formula  space group  functional  ΔE_f [eV per atom]
GdHg  Pm-3m  r2SCAN  -0.55